DFT results

With r2SCAN with HSE06 band edges, we obtain for a substitutional copper impurity at the yttrium site in cubic yttrium oxide [#206] (Wyckoff 8a site, 6-fold coordinated by O, mean neighbour distance 2.28 Å) (remark: less sure for a partly filled d or f shell; the carriers may be the host's own; a charge may not be stable; the host's gap may be too narrow; this method missed its lab check) a charge-state transition level (2+/1+) referenced to the VBM of 0.55 eV and a charge-state transition level (2+/1+) under the CBM of 5.11 eV.

Calculations on tris(cyclopentadienyl)lanthanum adsorbed on amorphous SiO2 film surface with an areal OH density of 4.1/nm² (surface cell area 1.45 nm²) with transition-state theory on r2SCAN+rVV10 (remark: not checked against measurements; one patch of a glass that a learned potential made; the slab has a lower form) yield an Arrhenius activation energy for molecular desorption (250 °C) of 1.39 eV, a lg(A/s⁻¹) for desorption of the undissociated molecule, T = 250 °C of 18.0, a log10 of the first-order rate constant for molecular desorption in s⁻¹ at 150 °C of 1.3, a log10 of the first-order rate constant for molecular desorption in s⁻¹ at 250 °C of 4.5, a log10 of the first-order rate constant for molecular desorption in s⁻¹ at 350 °C of 6.7 and a log10 of the first-order rate constant for molecular desorption in s⁻¹ at 450 °C of 8.2.